compound & symmetry & method & result \\
\hline
C1 Co1 Th1 & P4$_{2}$/mmc, No. 131 & DFT (r2SCAN) & largest site-resolved magnetic moment 0.83 Bohr magnetons; magnetization 0.00 T; modulus of the electron spin polarization P(E$_{F}$) 0.0 %; energy advantage of parallel spin alignment over the best alternative arrangement -13.2 meV per magnetic atom \\
Fe7RhN2 & Fm-3m & DFT (r2SCAN) & largest site-resolved magnetic moment 3.10 Bohr magnetons; magnetization 2.11 T; modulus of the electron spin polarization P(E$_{F}$) 69 %; energy advantage of parallel spin alignment over the best alternative arrangement 75 meV per magnetic atom \\
half-Heusler VNiSn & - & DFT (r2SCAN) & largest site-resolved magnetic moment 1.80 Bohr magnetons; magnetization 0.00 T; modulus of the electron spin polarization P(E$_{F}$) 0.0 %; energy advantage of parallel spin alignment over the best alternative arrangement -92.4 meV per magnetic atom \\
Cr5 Li1 S8 & P$\bar{1}$, No. 2 & DFT (r2SCAN) & largest site-resolved magnetic moment 2.75 Bohr magnetons; magnetization 0.00 T; energy advantage of parallel spin alignment over the best alternative arrangement -19 meV per magnetic atom \\